Computed values

At the AM05 level, WC-type molybdenum monocarbide shows an energy of formation of -0.21 eV per atom. As measured, MoC (P-6m2) has a formation enthalpy of -8.4 kJ/mol (simple hexagonal, 298 K).